Computed values

Calculations on AlB3N4 in Pmm2 with vdW-DF-C09 (remark: doubtful) yield a hole effective mass (harmonic mean over directions) of 1.163 m_e.
Calculations on HfGeO4 in Cmmm with PBE+U yield a hole effective mass (harmonic mean over directions) of 1.771 m_e, an arithmetic mean of the Voigt and Reuss shear moduli of 108.8 GPa, an isotropic Young's modulus in the Voigt–Reuss–Hill (VRH) scheme of 277.5 GPa, a ν_VRH of 0.275 and a longitudinal acoustic velocity (polycrystalline average) of 6.748 km/s.
With rev-vdW-DF2, we obtain for TiGe3O8 in No. 12 a hole effective mass (harmonic mean over directions) of 1.543 m_e.
With DFT-LDA, we obtain for W2Mo2SSe7 in No. 6 (under biaxial strain of +4.5% in the (001) plane) a hole effective mass (harmonic mean over directions) of 0.707 m_e.
With PBE+D3(BJ), we obtain for In8TeSSe6 in No. 160 (under biaxial strain of -1% in the (0001) plane) a hole effective mass (harmonic mean over directions) of 0.168 m_e, a total energy per atom referenced to zero strain of 1.399 meV per atom and a mean biaxial stress (tension positive) of -0.766 GPa.
Calculations on GeTiO4 in P312 with LAK (remark: doubtful) yield a hole effective mass (harmonic mean over directions) of 2.563 m_e.
Calculations on ScBi2AlO6 in No. 146 (under biaxial strain of +1% in the (0001) plane) with DFT (PBEsol) (remark: doubtful) yield a hole effective mass (harmonic mean over directions) of 2.025 m_e.
Calculations on ZnSn3O4 in P4mm (at 2 GPa) with DFT-LDA yield a hole effective mass (harmonic mean over directions) of 0.979 m_e.